Simulation summary

[HSE] β-gallium oxide, niobium substituting for gallium, six-fold coordinated Ga site, charge +1, 1 unpaired spin: Nb–O distance (5th to 6th nearest O atoms) = 2.14 Å, k_stretch(Nb–O) for the 5th–6th nearest O = 4.3 eV/Å²